Computed values

According to rVV10, Na2ScO6Cl (R-3) has a calculated minimum direct band gap of 0.907 eV.